Simulation summary

formula  space group  system  theory  remark  result  measured
FeLaNaO6Ta  F-43m, #216  -  DFT-PBEsol  doubtful  calculated density 6.794 g cm⁻³; mean NN distance 2.125 Å; unit cell dimension a 7.849 Å; mean distance d_avg of the 12 nearest atoms from the Na site 2.775 Å  -
CrO3Sn  R3, #146  -  DFT-PBE  not the ground state  heat of formation -1.57 eV per atom  -
cubic tungsten trioxide  -  -  HSE06@PBE  -  calculated energy gap 2.17 eV  WO3 (monoclinic, P21/c): band gap = 2.79 eV (powder, sheet-like crystals with predominant {002} facets)
In2PSb  P-4m2, #115  ordered P-4m2 structure with 33% unlike-atom pairs  DFT-PBE  -  calculated density 5.097 g cm⁻³; mean NN distance 2.703 Å; unit cell dimension a 4.458 Å; c-axis length 25.07 Å  -
bismuth trifluoride  Fm-3m, #225  -  HSE06@PBE  -  calculated Eg (direct) 6.059 eV  -
LaLuO3  P3m1  -0.8% biaxial strain in the (0001) plane  DFT-PBEsol  -  calculated Eg (direct) 4.456 eV  unstrained LaLuO3 (perovskite, Pnma): optical gap = 5.6 eV
Al4P2SeTe  Fmm2, #42  at 1.5 GPa  DFT-PBEsol  -  maximum first-shell bond length around aluminum 2.661 Å; volume change -3.890 %  -
Br6NbTi  Fm-3m, #225  at 1 GPa  DFT-PBEsol  -  net magnetization 0.03 μ_B/atom  -
CuPd5Sn2  Pmm2, #25  -  DFT-PBE  -  heat of formation -0.43 eV per atom  -
CaMnTe2  C2/m, #12  -  DFT-PBE  doubtful  CBM effective mass 0.56 m_0  -
AgF4Ni  Cmmm, #65  -  SevenNet-0 (machine-learned potential)  -  Voigt–Reuss–Hill shear modulus 11.85 GPa; Hill Young's modulus EH 33.62 GPa  -
Al2InN5Sc2  Immm, #71  -3% uniaxial strain parallel to [100]  DFT-r2SCAN  -  hole effective mass mh* harmonically averaged over directions 0.522 m_0; strain energy Es 13.69 meV/atom; uniaxial normal stress (compression negative) -13.90 GPa  -
rock-salt strontium telluride  -  -  DFT-PBE  -  static k value 11.9  -
tetragonal germanium dioxide  -  -  GW (G0W0 from PBE)  -  calculated Eg (direct) 3.281 eV  band gap = 4.68 eV (rutile)
AgClO4Pb4  -  two-dimensional structure  DFT-PBE  -  conduction band minimum below the vacuum level 2.77 eV  -
Ga4O  P-43m, #215  using the Ga4N cell parameters  rev-vdW-DF2  -  density of states within about 0.2 eV of the Fermi energy 0.585 states/eV per atom  -